With DFT-r2SCAN, we obtain for cleavage fracture on (11-21) planes in Si3N4 (trisilicon tetranitride) (P63/m, No. 176) (β-Si3N4 prototype, separated between planes 0.52 Å apart, Si outermost on each cleaved face) (remark: not checked against measurements) a rigid decohesion energy (sum over both surfaces, no relaxation) of 8.52 J/m², a peak tensile stress in unrelaxed cleavage of 68.2 GPa, an opening δ at σ_max of 0.56 Å and an unrelaxed cleavage energy per broken bond of 4.19 eV.